Simulation summary

crystal, symmetry, theory, remark, result
Al1 Co1 Ni1 Ru1, "F-43m, No. 216", PET-OMat-S (machine-learned potential), -, G_H 64.73 GPa; VRH-averaged elastic modulus E 174.2 GPa; elastic stiffness c11 215.9 GPa; elastic stiffness c12 174.3 GPa; elastic stiffness c44 131.8 GPa; Hill-averaged Poisson ratio 0.346
O6 Sr2 Ta1 Zr1, "P4/mmm, No. 123", MACE-MPA-0 (machine-learned potential), -, G_H 75.00 GPa; VRH-averaged elastic modulus E 195.0 GPa; elastic stiffness c11 255.5 GPa; elastic stiffness c12 142.1 GPa; elastic stiffness c13 88.59 GPa; elastic stiffness c33 310.5 GPa
HfSiS, P4/nmm, DFT (PBE), -, G_H 92.77 GPa; VRH-averaged elastic modulus E 227.6 GPa; elastic stiffness c11 253.6 GPa; elastic stiffness c12 86.08 GPa; elastic stiffness c13 82.62 GPa; elastic stiffness c33 240.4 GPa
Ni3 O6 S1, "R3, No. 146", SevenNet-0 (machine-learned potential), not the ground state, G_H 66.60 GPa; VRH-averaged elastic modulus E 177.2 GPa; elastic stiffness c11 301.8 GPa; elastic stiffness c12 171.5 GPa; elastic stiffness c13 106.3 GPa; elastic stiffness c33 229.6 GPa
Si2 Sr1, "P6/mmm, No. 191", PET-OMAD-S (machine-learned potential), -, G_H 15.93 GPa; VRH-averaged elastic modulus E 43.33 GPa; elastic stiffness c11 78.43 GPa; elastic stiffness c12 72.72 GPa; elastic stiffness c13 19.64 GPa; elastic stiffness c33 89.23 GPa
Sc2InAl2N5, R-3m, PET-MAD-S 1.6 (machine-learned potential), -, G_H 151.6 GPa; VRH-averaged elastic modulus E 370.2 GPa; elastic stiffness c11 439.0 GPa; elastic stiffness c12 130.3 GPa; elastic stiffness c13 89.66 GPa; elastic stiffness c33 492.1 GPa
Al2AsSb, R3m, PET-MAD-S 1.6 (machine-learned potential), -, G_H 31.90 GPa; VRH-averaged elastic modulus E 80.77 GPa; elastic stiffness c11 103.2 GPa; elastic stiffness c12 35.41 GPa; elastic stiffness c13 30.76 GPa; elastic stiffness c33 118.0 GPa
Hg2 S1 Te2 Zn1, "P3m1, No. 156", PET-OMat-S (machine-learned potential), -, G_H 11.08 GPa; VRH-averaged elastic modulus E 30.32 GPa; elastic stiffness c11 49.51 GPa; elastic stiffness c12 32.78 GPa; elastic stiffness c13 27.34 GPa; elastic stiffness c33 76.28 GPa